Calculated properties

DFT (LDA) gives PbCdS2 in P3m1 (on the lattice of PbCdSe2) an average electron effective mass of 0.29 m_0. DFT (PBE) gives Ge3Si3N8 in R3 (-0.5% uniaxial strain along [0001]) an average electron effective mass of 0.34 m_0. PBE+D3(BJ) predicts that a sheet of Sb4Se3Te3 (+1.5% biaxial strain in its plane) has an average electron effective mass of 0.11 m_0. DFT (PBEsol) predicts that Ba2LaSbO6 in C2/m has an average electron effective mass of 0.57 m_0.